Calculations on thermal ALD of Rh on Rh(111) from Rh(EtCp)(CO)2, then chd (doses: 10 Pa for 2 s then 100 Pa for 10 s, with 5 s purges, chd: 1,3-cyclohexadiene) with a mean-field microkinetic model on optB88-vdW//rev-vdW-DF2 (worse than guessing on published processes) (remark: this model missed its lab check; the model has no sink for the precursor's carbon, so any that stays limits growth; self-limited growth, with solid C favoured) yield a net Rh GPC at 200 °C of 0.39 atoms/nm², a net Rh GPC at 300 °C of 2.3 atoms/nm² and a net Rh GPC at 400 °C of 3.6 atoms/nm².